Simulation summary

## HfTeS [P3m1]
r2SCAN+rVV10 results
E_exfol: 18.3 meV/Å²